[r2SCAN+rVV10] bare Co(0001) surface, surface Co atom (bonded to 9 Co, and to O of the adsorbate; 0.2 Å above the adsorbate-free surface's top heavy atom) beside intact adsorbed EtOH, at a coverage of 1.19/nm²: shortest Co–Co bond length = 2.48 angstrom, d_max(Co–Co) = 2.50 angstrom, Co–O bond length to the adsorbate = 2.12 angstrom